Simulation summary

RPBE//r2SCAN+rVV10 run on amorphous Si2N2O with 1.7 × 10¹⁴ NH2/cm², 3.4 × 10¹⁴ OH/cm² and 3.4 × 10¹⁴ NH/cm², etch step (*NH)2(*O)SiF + H2O(g) → (*NH)2SiF(OH) + *OH (H2O breaking the Si-O back bond), reactant geometry at the Si center: r(Si-F) = 1.59 Å, r(Si-O) = 1.64 Å, r(Si-N) = 1.69, 1.71 Å, the 1.64 Å bond dissociates, in-plane cell area 1.18 nm² (remark: not checked against measurements; its edge-sharing tetrahedra may be unusually reactive; one patch of a glass that a learned potential made; one site of one small amorphous model; the surface is metastable, as it has a lower form) finished: reaction energy (from the separated reactants to the product) = -0.16 eV